First-principles data

- Zr6PtZn (No. 200): MACE-MPA-0 (machine-learned potential) polycrystalline P-wave velocity 4.330 km s⁻¹, transverse sound velocity vt of the polycrystalline aggregate 2.104 km s⁻¹, Debye temperature from elastic constants 257.9 K
- Mo6RuCu (No. 200): MACE-MPA-0 (machine-learned potential) polycrystalline P-wave velocity 6.082 km s⁻¹, transverse sound velocity vt of the polycrystalline aggregate 2.851 km s⁻¹, Debye temperature from elastic constants 386.6 K